Calculated properties

The (110) surface of Tl3S2 (P21/m) was studied in r2SCAN+rVV10, where its IP equals 4.5 eV.

the nickel gallium arsenide Ni7GaAs2 (I4/mmm) was studied in DFT-r2SCAN, where its atomic volume equals 12 Å³ per atom.

orthorhombic germanium monosulfide (Pnma) was studied in a photovoltaic cell's simulation (drift-diffusion, with HSE06's gap and AMSET on r2SCAN's bands), where its photovoltaic efficiency η in sunlight equals 10.0 %, its fill factor (FF) under sunlight equals 71 %, its I_sc per watt of incident sunlight equals 159 mA/W and its open-circuit voltage under solar illumination equals 0.89 V.

IrSbSe4 (C2/m) was studied in vdW-DF-cx, where its calculated bandgap equals 0.0 eV.